Simulation summary

| formula | symmetry | functional | K<sub>0</sub> [GPa] |
|---|---|---|---|
| Ag2 Hg1 Si1 Te4 | P-42m | r²SCAN+rVV10 | 46 |
| ordered Ti<sub>3</sub>In<sub>0.5</sub>Ga<sub>0.5</sub> | P-6m2 | DFT-r2SCAN | 109 |
| Ge16 Hf15 | Cm | DFT-PBEsol | 132 |
| Mg1 O5 Si2 | P2/c | DFT-r2SCAN | 87 |
| Ca1 O8 V7 | Fm-3m | r²SCAN+U | 176 |
| Zr2Nb2C3As | P63/mmc | DFT-r2SCAN | 225 |
| Hf2In4Sn | P4/mbm | DFT-PBEsol | 85 |
| As2 Ti1 | I4/mcm | DFT-r2SCAN | 114 |